Computed values

At the hybrid DFT (HSE06) level, the neutral point defect Sc_Se in YScSe2 (yttrium scandium selenide) (space group No. 164) (36-atom cell) shows a DOS within ~0.4 eV of EF of 0.525 states/eV per atom.

According to DFT (PBEsol), the neutral point defect Mo_Ta (site 4 of 5) in intermetallic Ta7Mo (space group No. 47) (32-atom cell) has a DOS within ~0.4 eV of EF of 1.128 states/eV per atom.

At the DFT (r2SCAN) level, intermetallic LaRu (space group No. 194) (remark: doubtful) shows a DOS within ~0.4 eV of EF of 0.522 states/eV per atom.

According to hybrid DFT (HSE06), the neutral point defect V_Pb in Sr2PbGe2 (strontium lead germanide) (space group No. 65) (30-atom cell) has a DOS within ~0.4 eV of EF of 0.356 states/eV per atom.

According to DFT (r2SCAN), intermetallic Ca3Rh8In (space group No. 8) has a DOS within ~0.4 eV of EF of 0.948 states/eV per atom.

At the hybrid DFT (HSE06) level, Cd substituting for Au in Sr2AuGa4Ge3 (space group P-4m2) (1 in 4) shows a DOS within ~0.4 eV of EF of 0.269 states/eV per atom.

At the DFT-LDA level, the neutral point defect Ta_W in Ta2WMoC4 (tantalum tungsten molybdenum carbide) (space group No. 156) (32-atom cell) shows a DOS within ~0.4 eV of EF of 0.540 states/eV per atom.

At the DFT (r2SCAN) level, the point defect Li_Cu in intermetallic Ru2NiCu (space group No. 123) (1 in 9) shows a DOS within ~0.4 eV of EF of 1.157 states/eV per atom.

According to r2SCAN-L, intermetallic Ru4CoNi3Al8 (space group No. 139) has a DOS within ~0.4 eV of EF of 0.246 states/eV per atom.

According to DFT (PBEsol), the point defect Sn_In in La6In2NO (space group No. 225) (1 in 8) (remark: doubtful) has a DOS within ~0.4 eV of EF of 0.579 states/eV per atom.

At the vdW-DF-cx level, La2Pt3AgSi4 (lanthanum platinum silver silicide) (space group No. 115) shows a DOS within ~0.4 eV of EF of 0.438 states/eV per atom, a Voigt–Reuss–Hill shear modulus of 66.07 GPa, a VRH-averaged elastic modulus E of 172.0 GPa, an elastic constant C11 of 236.2 GPa, an elastic constant C12 of 77.91 GPa and an elastic constant C13 of 113.2 GPa.

At the vdW-DF3-opt1 level, the point defect Zn_Ge (next to 2 Ge and 8 Hf) in Hf4MoGe3 (hafnium molybdenum germanide) (space group No. 15) (1 in 12) shows a DOS within ~0.4 eV of EF of 0.611 states/eV per atom.

At the DFT-LDA level, the neutral point defect V_Al (next to 6 Al, 2 Ga and 4 Zn) in intermetallic Zn2Ga2Al3 (space group No. 2) (28-atom cell) shows a DOS within ~0.4 eV of EF of 0.367 states/eV per atom.

According to DFT-LDA, W3Al8 (space group C2/m) has a DOS within ~0.4 eV of EF of 0.202 states/eV per atom.

At the DFT (PBEsol) level, the neutral point defect In_Sb in Au4InSb (gold indium antimonide) (space group No. 13) (24-atom cell) shows a DOS within ~0.4 eV of EF of 0.347 states/eV per atom.

At the DFT (PBEsol) level, the neutral point defect V_N (next to 1 Ca, 3 Y and 2 Zr) in CaY3Zr2N6 (calcium yttrium zirconium nitride) (space group No. 12) (36-atom cell) shows a DOS within ~0.4 eV of EF of 0.184 states/eV per atom.

According to DFT (PBEsol), a neutral vanadium-on-W antisite in intermetallic ZrV4W (space group No. 216) (24-atom cell) has a DOS within ~0.4 eV of EF of 1.345 states/eV per atom.

At the DFT-LDA level, the neutral point defect Nb_Pd (site 5 of 5) in intermetallic NbPd14Ag (space group No. 123) (32-atom cell) shows a DOS within ~0.4 eV of EF of 0.875 states/eV per atom.

At the hybrid DFT (HSE06) level, intermetallic MoRh2Cu (space group No. 139) shows a DOS within ~0.4 eV of EF of 0.395 states/eV per atom, a Voigt–Reuss–Hill shear modulus of 111.7 GPa, a VRH-averaged elastic modulus E of 294.4 GPa, a Poisson's ratio (Voigt–Reuss–Hill average) of 0.317, a polycrystalline longitudinal elastic wave velocity vl of 6.088 km/s and a transverse acoustic velocity vT in polycrystalline form of 3.149 km/s.

At the DFT (PBEsol) level, intermetallic SrAu2ZnGa (space group No. 119) shows a DOS within ~0.4 eV of EF of 0.461 states/eV per atom.

At the SCAN level, Sr4YSe5 (strontium yttrium selenide) (space group No. 87) shows a DOS within ~0.4 eV of EF of 0.264 states/eV per atom.

According to hybrid DFT (HSE06), L10 AuCu (space group P4/mmm) has a DOS within ~0.4 eV of EF of 0.238 states/eV per atom.

At the r2SCAN+D3(BJ) level, V6TeSe3 (space group No. 38) shows a DOS within ~0.4 eV of EF of 0.727 states/eV per atom and a mixing enthalpy with respect to I4/mmm V3Te2 and I4/mmm V3Se2 of 7.420 meV atom⁻¹.

According to vdW-DF, the neutral point defect V_As (site 2 of 3) in Ga4AlN2As3 (space group No. 160) (30-atom cell) has a DOS within ~0.4 eV of EF of 0.162 states/eV per atom.

According to DFT (PBEsol), intermetallic BaCaPt2Ga2 (space group No. 164) has a DOS within ~0.4 eV of EF of 0.589 states/eV per atom.

At the SOGGA11 level, intermetallic BaPdGa6 (space group No. 123) shows a DOS within ~0.4 eV of EF of 0.326 states/eV per atom.

At the DFT (r2SCAN) level, the neutral point defect V_N (site 3 of 3) in HfZr3N2 (hafnium zirconium nitride) (space group No. 65) (24-atom cell) shows a DOS within ~0.4 eV of EF of 0.528 states/eV per atom.

At the GAM level, the point defect Pb_Ta in tantalum disulfide (TaS2) (space group No. 166) (1 in 8) shows a DOS within ~0.4 eV of EF of 0.470 states/eV per atom.

At the mBEEF level, the neutral point defect V_Pd (site 2 of 2) in BaPd3Ge (barium palladium germanide) (space group No. 74) (30-atom cell) shows a DOS within ~0.4 eV of EF of 0.395 states/eV per atom.

According to DFT (r2SCAN), Ag2Cu5Al5 (space group P3m1) has a DOS within ~0.4 eV of EF of 0.294 states/eV per atom.

At the r2SCAN+SOC level, the neutral point defect Ag_Pt in intermetallic Pt4Ag5 (space group No. 139) (27-atom cell) shows a DOS within ~0.4 eV of EF of 0.537 states/eV per atom.

According to vdW-DF2, intermetallic CaAu2Al (space group No. 62) has a DOS within ~0.4 eV of EF of 0.361 states/eV per atom.